Simulation summary

Task: estimate the PBEsol at r2SCAN's lattice result for the fluorine–hydrogen complex (F(O)–H(i)) in rocksalt MgO (0 charge state, C_3v configuration).
Answer: mean distance from H to 3 Mg neighbours (for the defect's H) 1.766 Å and bond length F-H (at the defect) 1.885 Å